When Si(OEt)4 adsorbed on bare In0.5Ga0.5As(110) (not dissociated, surface concentration 0.51E14 cm-2) is calculated with r2SCAN+rVV10 (remark: this method missed its lab check; the alloy is an ordered stand-in), the adsorption energy (negative if bound) is -1.45 eV.
We ran HISS on interstitial O near the interface of amorphous Al2O3 on amorphous In3GaZn2O8 (3.4 Å into the amorphous In3GaZn2O8 from interface 2, bonded to 1 In + 1 O + 1 Zn at charge 0, bonded to 1 In + 2 Zn at charge -2) (remark: one site in one model; the defect moves or rebonds away from this site; not converged with the cell's size; its depth differs with its charge; the same calculation in HSE06 missed its lab check) and found that its (0/-2) charge transition level above the VBM of amorphous In3GaZn2O8 is 1.88 eV.